First-principles data

Compound	Symmetry	Case	Method	Remark	Result
AlB4N5	I-4	-	rVV10	doubtful: it includes the strain energy of another functional's geometry	E_f -1.12 eV/atom
ordered Fe3Ga0.5In0.5	#123	-	optB86b-vdW	-	total magnetic moment per atom 1.74 Bohr magnetons per atom
ZnMg2S3	#156	-	hybrid DFT (HSE06)	-	atomic volume 21.7 Å^3/atom
Hf3V2C4N	#160	-	AM05	-	DOS within ~0.2 eV of EF 0.311 states/eV per atom
TlSe-type InGaTe2	I4/mcm	-	PET-MAD-S 1.6 (machine-learned potential)	-	atomic volume 30.8 Å^3/atom
HfNi4S4	#121	biaxial ε∥ = +1%, (110) plane	hybrid DFT (HSE06)	-	calculated band-gap energy 0.00 eV
Mg4SSe2Te	I-42m	-	DFT (r2SCAN)	-	average electron effective mass 0.24 m_0
Ru3AgCu4	Cm	on the lattice of Co3AgCu4	SOGGA	-	DOS within ~0.2 eV of EF 0.912 states/eV per atom
La3NiO	#221	-	PBEsol+DMFT	-	largest long-lived d-shell local moment in the paramagnetic state 0.355 Bohr magnetons; highest instantaneous on-site magnetic moment of the d electrons 1.053 Bohr magnetons; quasiparticle mass enhancement factor m*/mb 1.394
CoPd5	Cmmm	at 5 GPa	LDA (VWN)	-	total magnetic moment per atom 0.61 Bohr magnetons per atom
CuInBr4	#12	biaxial ε∥ = -2.4%, (100) plane	PET-MAD-S 1.6+D3(BJ) (machine-learned potential)	-	energy relative to the unstrained structure 7.338 meV atom⁻¹; mean biaxial stress (tension positive) -1.922 GPa
HfPtGe	P-62m	-	DFT (r2SCAN)	-	ρ_calc 14.66 g/cm^3; ⟨dNN⟩ 2.608 Å; unit-cell parameter a 6.720 Å; unit cell dimension c 3.878 Å; shortest Pt–X distance (X any atom) 2.503 Å